formula & space group & case & theory & lattice thermal conductivity (a) [W/(m K)] & lattice thermal conductivity (b) [W/(m K)] & lattice thermal conductivity (c) [W/(m K)] \\
\hline
orthorhombic Cs$_3$TaS$_4$ & Pnma, #62 & T/K = 300 & r2SCAN+rVV10 & 0.26 & 0.29 & 0.25 \\
CaSF & Cmce & at 600 K & DFT-r2SCAN & 1.5 & 2.2 & 2.2 \\